Computed values

a free-standing (101) film of 8 cation layers cut from polar orthorhombic (Pca21) Hf0.5Zr0.5O2, polar axis c, Hf and Zr in alternate planes, with 2 × (OH⁻ added on the positive face and H⁺ added on the negative face) per 37 Å² cell by r2SCAN+rVV10 (remark: not checked against measurements; it may have no barrier to the lower form; only metastable) => separation of cation layers 7 and 8 (layer 1 at the face with positive polarization charge) 1.722 angstrom